Crystal  Symmetry  Case  Theory  Remark  Result
(100)-oriented ZrNbGa surface  P4/nmm, No. 129  3.8 Å thick film  r2SCAN  -  mean NN distance 2.689 Å; film thickness t from the outermost nuclear positions 2.152 Å; closest atom–atom distance 2.653 Å
Sc6AlSn  P4/mmm  -  HSE12s  -  average DOS within approximately ±0.4 eV of the Fermi level 1.263 states/eV per atom
Co5Pd  P-3m1, No. 164  -  PBEsol  -  polycrystalline shear wave velocity 3.296 km s⁻¹; Debye temperature (elastic) 488.9 K
Zr2Co2Al  Immm  (100) surface, 4.0 Å film  HSE12s  doubtful  work function Φ 4.10 eV
1T-HfSe2  P-3m1, No. 164  molybdenum on the hafnium site, 1 out of 9  PBEsol  doubtful: the run may have ended in a false, metastable or unconverged electronic or spin state  total magnetization of the cell 0.038 μ_B; maximum site-projected spin moment 0.044 μ_B
(101)-oriented LaSc5Zn4 surface  P4/mmm, No. 123  6.5 Å thick film  LDA  -  work function Φ 3.59 eV
Al3NPAs  P1, No. 1  carbon on the nitrogen site (site 2 of 2), 1 out of 4  r2SCAN  -  lattice parameter a 3.595 Å; unit-cell parameter b 6.095 Å; unit cell dimension c 9.650 Å; average nearest-neighbor distance at the 4-coordinate dopant site 2.008 Å; per-atom volume change ΔV/V0 0.017 %
V2Si2O7  Fd-3m  -  PBEsol  -  maximum site-projected spin moment 1.653 μ_B
corundum-type Ti2O3  -  rhenium on the titanium site, 1 out of 16  r2SCAN+D3(BJ)  -  average DOS within approximately ±0.4 eV of the Fermi level 0.450 states/eV per atom
Cu2InAlTe4  I-42m, No. 121  -  PET-OMAD-S (machine-learned potential)  -  elastic constant C44 28.29 GPa; Poisson's ratio νH in the Hill approximation 0.325; longitudinal acoustic velocity (polycrystalline average) 3.718 km s⁻¹; polycrystalline shear wave velocity 1.893 km s⁻¹; Debye temperature (elastic) 207.2 K
(100)-oriented Rh4Pt surface  I4/m, No. 87  9.0 Å thick film  HSE06  -  computed E_gap 0.00 eV
Pb4F7I  Cmcm, No. 63  neutral vacant lead site (4-fold site), 24 atoms/cell  r2SCAN  -  average outward relaxation of the first-neighbor shell around the defect 0.167 Å; maximum displacement of a host atom from its unrelaxed position 0.327 Å